formula & system & functional & remark & result \\
\hline
m-zirconia & Sc–Ta complex (Sc_Zr–Ta_Zr), net charge 0 e & DFT (r2SCAN) & such values missed their lab check & O 1s BE shift vs. the defect-free crystal in the initial-state approximation (single atom 3.1 Å from the defect centre, 3rd highest in value of 3 environments at this distance) -0.24 eV; O 1s BE shift vs. defect-free bulk in the initial-state approximation (single atom 3.1 Å from the defect centre, 2nd highest in value of 3 environments at this distance) 0.19 eV; initial-state O 1s core-level binding-energy shift relative to the perfect crystal (single atom 3.1 Å from the defect center, highest value among 3 inequivalent sites at that distance) 0.31 eV; initial-state O 1s core-level binding energy shift relative to the pristine crystal for an atom 3.2 Å from the defect center -0.18 eV; initial-state O 1s core-level binding energy shift relative to the pristine crystal for an atom 3.7 Å from the defect center 0.24 eV; initial-state O 1s core-level binding energy shift relative to the pristine crystal for an atom 3.9 Å from the defect center -0.16 eV \\
monoclinic hafnium oxide & C–La complex (C_O–La_Hf), q = -1, 4-fold coordinated O site, host O–Hf bond lengths 2.14–2.25 Å & DFT (r2SCAN) & such values missed their lab check & initial-state O 1s BE shift vs. pristine bulk (one atom at 2.4 Å from the defect center, lower-valued of 2 distinct environments there) -0.50 eV; initial-state ΔEB(O 1s) w.r.t. perfect crystal (one atom at r = 2.4 Å from defect center, higher-valued of 2 site types at this r) -0.29 eV; initial-state O 1s core-level binding energy shift relative to the pristine crystal for an atom 2.7 Å from the defect center 1.15 eV; initial-state O 1s core-level binding energy shift relative to the pristine crystal for an atom 2.9 Å from the defect center -0.50 eV; initial-state O 1s core-level binding energy shift relative to the pristine crystal for an atom 3.0 Å from the defect center -0.48 eV; initial-state O 1s core-level binding energy shift relative to the pristine crystal for an atom 3.1 Å from the defect center -0.27 eV \\